Formula & Space group & Case & Theory & Remark & Result \\
\hline
Bi$_{5}$AuCa$_{8}$ & I-4 & 197Au nuclear gamma resonance (NGR) spectrum & r2SCAN+rVV10 & - & Au quadrupole splitting -0.49 mm/s; Au-site V$_{zz}$ -4.63 ×10²¹ V/m²; asymmetry parameter of the electric field gradient at Au 0.00 \\
rutile HfO$_{2}$ & - & hafnium-site scandium (ScHf), optimal growth conditions for forming the defect & r2SCAN with HSE06 band edges & - & E$_{form}$ at the VBM (q = 0) 1.80 eV; E$_{form}$ at the VBM (q = -1) 2.42 eV \\
La5Bi3Br & P63/mcm & - & r2SCAN+rVV10 & - & Bi-site V$_{zz}$ 11.6 ×10²¹ V/m²; asymmetry parameter of the electric field gradient at Bi 0.14; Bi NQCC (absolute value) 118 MHz; highest nuclear quadrupole resonance frequency of bismuth 19.7 MHz; Br-site V$_{zz}$ -5.37 ×10²¹ V/m²; asymmetry parameter of the electric field gradient at Br 0.00 \\
VMg$_{6}$CaO$_{8}$ & P4/mmm & - & r2SCAN & - & smallest spin wave velocity 0.70 km/s \\
Ba2NiPtO6 & Fm-3m & - & HSE06 & - & calculated band gap E$_{g}$ 0.45 eV \\
Co$_{2}$Sc$_{2}$Ge & Immm & - & r2SCAN & - & bandwidth of spin-wave excitations 824 meV \\
Pd$_{6}$NiCo & P4/mmm & - & r2SCAN + SOC & - & orbital contribution to the Co magnetic moment with spins oriented along the c axis 0.090 μB \\
AuAgSb$_{4}$ & P2/m & - & r2SCAN+rVV10 & - & Au-site V$_{zz}$ -3.60 ×10²¹ V/m²; asymmetry parameter of the electric field gradient at Au 0.11; Au NQCC (absolute value) 47.6 MHz; highest nuclear quadrupole resonance frequency of gold 23.9 MHz \\
Ta$_{3}$MgB$_{8}$ & P6/mmm & - & r2SCAN & - & hyperbolic window width 0.00 eV \\
IrCrCaO$_{6}$ & P-31c & - & r2SCAN + SOC & - & orbital magnetic moment of chromium with spins along [0.10 0 1] -0.047 μB; orbital magnetic moment of iridium with spins along [0.10 0 1] -0.005 μB; orbital magnetic moment of oxygen with spins along [0.10 0 1] 0.012 μB; μ$_{orb}$ of Ir (spins ∥ [120]) 0.034 μB \\
PtRhMnHf & I-4m2 & - & r2SCAN + SOC & - & orbital moment per Rh atom (M ∥ a) 0.026 μB; orbital moment per Pt atom (M ∥ a) 0.035 μB \\
Ba$_{3}$BO$_{3}$P & P6$_{3}$/mmc & phosphorus-on-oxygen antisite defect (PO), optimal growth conditions for forming the defect & r2SCAN with HSE06 band edges & further charges may be stable & energy of defect formation with the Fermi level at the gap centre 1.75 eV \\